Calculated properties

[r2SCAN+rVV10] (11-20) Na2LiCoH6 surface (P-3m1, No. 164), 5.0 Å film: E_vac − E_CBM = 1.88 eV
[WC] (1 0 0) LiBaBi surface (P4/nmm, No. 129), 14.9 Å film: E_vac − E_CBM = 1.47 eV